[r2SCAN+rVV10] dried a-SiO2 with strained, exposed Si sites and 1.4 free OH/nm², aniline adsorbed, slab cell with a surface area of 1.45 nm² (remark: one patch of a glass that a learned potential made; the slab has a lower form): closest approach of the molecule's N to any surface Si atom = 1.92 angstrom, closest approach of the molecule's H to any surface O atom = 2.27 angstrom, Δd_max(N–C)/d_0 upon adsorption = 5 %, Bader charge of the adsorbate = 0.08 e
[r2SCAN+rVV10] amorphous Si2N2O surface terminated with 1.7 NH2, 3.4 OH and 3.4 NH groups per nm², tetrakis(dimethylamido)hafnium adsorbed, slab cell with a surface area of 1.18 nm² (remark: crowded by its periodic images; one patch of a glass that a learned potential made; the adsorbed molecule has a nearly broken bond; the slab has a lower form): closest approach of the molecule's N to any surface Si atom = 1.85 angstrom, closest approach of the molecule's Hf to any surface N atom = 2.29 angstrom, closest approach of the molecule's N to any surface H atom = 1.61 angstrom, Δd_max(Hf–N)/d_0 upon adsorption = 21 %, Bader charge of the adsorbate = 0.03 e
[r2SCAN+rVV10] NH2/NH-terminated amorphous Si3N4 (4.3 NH2/nm², 4.3 NH/nm²), (3-aminopropyl)triethoxysilane adsorbed, slab cell with a surface area of 1.16 nm² (remark: crowded by its periodic images; one patch of a glass that a learned potential made; the slab has a lower form): closest approach of the molecule's N to any surface Si atom = 2.04 angstrom, closest approach of the molecule's H to any surface N atom = 1.91 angstrom, closest approach of the molecule's O to any surface H atom = 2.04 angstrom, Bader charge of the adsorbate = -0.02 e